SiH2OH/Mo(111) was studied in rev-vdW-DF2, where its shortest O–Mo bond length between adsorbate and surface equals 2.27 Å, its shortest Si–Mo bond length between adsorbate and surface equals 2.47 Å, its shortest H–Mo bond length between adsorbate and surface equals 1.93 Å, its O–H bond length in the adsorbate equals 0.98 Å, its O–Si bond length in the adsorbate equals 1.77 Å and its r_max(Si–H), adsorbate-internal bonds equals 1.65 Å.